Calculated properties

formula & symmetry & functional & average distance from the Sr site to its first coordination shell [Å] \\
\hline
ordered Sr2Zn0.5Cd0.5As2 & Cm, No. 8 & DFT (PBEsol) & 3.174 \\
Sr4Mg2BiAsSb2 & Pm & DFT (PBEsol) & 3.524 \\
Sr3N2 & C2/m & r2SCAN meta-GGA & 2.709 \\